HgMnTeO6 in No. 149
functional: HSE06
formation energy: -1.1 eV/atom

Cs2CaCl4 in No. 139
functional: r2SCAN
magnetization M: 0.0 μ_B/atom

Nd2AgSe in No. 63
functional: HSE06
remark: 4f levels left out
calculated VBM–CBM gap: 0.0 eV

PrRh2Si2 in No. 139
functional: r2SCAN
density: 7.80 g/cm3
E_compound − E_competing phases: -84 meV/atom
electronic DOS g(E_F): 0.51 per eV per atom

K2NiF4-type Ba2ZrO4, Ni_i
functional: r²SCAN, against HSE06's band edges
donor transition level below the conduction band minimum: 1.35 eV
ionisation energy of the defect's deepest level with respect to the closer band edge: 1.80 eV

Fe6Ga in No. 166, (01-18) surface
functional: r2SCAN
surface energy per unit area: 2.4 J/m2

NbRu2Be in No. 225
functional: r2SCAN
average volume per atom: 14 Å³/atom

NaSrCaSi4O10F in No. 2
functional: r2SCAN
formation energy: -3.2 eV/atom

MgB4 in No. 62
functional: r2SCAN
G: 120 GPa
modulus of elasticity in tension: 289 GPa

ZrGeO4 in No. 88
functional: a search for surface states (r²SCAN)
calculated energy depth to which empty surface states extend into the bandgap: 0.00 eV
calculated in-gap extent of occupied surface states above the bulk VBM: 0.10 eV
calculated total in-gap energy width of surface states: 0.10 eV

CaCu5-type YCo5
functional: r2SCAN
formation energy: -0.1 eV/atom

ZnGa in No. 63, B_i
functional: r2SCAN
B binding energy (one added atom): -1.83 eV
V(host + one B atom) − V(host): 15.2 Å3
change in total magnetic moment of the cell on adding one B atom: 0.00 μ_B

Ca5Ti2N6 in No. 15, neutral V_N, nitrogen-rich environment
functional: r2SCAN
formation energy E_f: 3.5 eV

LaNi3Cu2 in No. 191
functional: PBEsol
density: 8.64 g/cm3
E_compound − E_competing phases: -2 meV/atom
electronic DOS g(E_F): 0.59 per eV per atom

GdMg2Sn in No. 139
functional: r2SCAN
formation energy: -0.3 eV/atom

Mg4Te3S in No. 25
functional: r²SCAN+rVV10
density: 3.51 g/cm3
E_compound − E_competing phases: 44 meV/atom
E_coh per atom: 3.38 eV/atom